compound	space group	functional	remark	net magnetization [μ_B/atom]
CsDyS₂	R-3m, No. 166	r2SCAN+rVV10	4f moments left out	0.00
KBiTi₂O₆	Pma2, No. 28	DFT (r2SCAN)	-	0.00
KBa2HfTe5	Cmcm	r2SCAN+rVV10	-	0.00
TlLaS2	R-3m	r2SCANh	-	0.00
Rb₅SnP₃	P2₁/c, No. 14	r2SCAN+rVV10	-	0.00
Hf₂BN	Cmcm, No. 63	DFT (r2SCAN)	-	0.00
Sc₂GaAl₅	I4/mmm, No. 139	DFT (r2SCAN)	-	0.00
CaMg₁₈BeSe₁₉S	P3m1, No. 156	r2SCAN+rVV10	-	0.00
ScW₃Re	R3m, No. 160	DFT (r2SCAN)	-	0.00
Dy₂Fe₂Te	P6₃/mmc, No. 194	DFT (r2SCAN)	4f moments left out	0.00
BiInS₂	P2₁/m, No. 11	optB86b-vdW	-	0.00
normal spinel Mg₂TiO₄	Fd-3m, No. 227	r2SCAN+U+rVV10	-	0.00